First-principles data

Calculations on the band of the bend of OH bonded to Si (mixed with the Si-O stretch of OH bonded to Si; motion of the slab's own bonds; the 2nd highest in wavenumber of 3 such; one mode per cell) at the reacting site before the step Ge-O-H* + Hf(NMe2)4 → Ge-O-Hf(NMe2)3* + HNMe2 (earlier: GeCl4 binds at O-H and loses Cl as HCl, then H2O replaces the grafted group's Cl with OH, releasing HCl (three times)) on α-cristobalite SiO2(101) with 4.9 single silanols per nm² (1.6 nm² cell) with rev-vdW-DF2 (remark: such values missed their lab check in r2SCAN+rVV10) yield an ω$_{harm}$ of 988 cm^-1.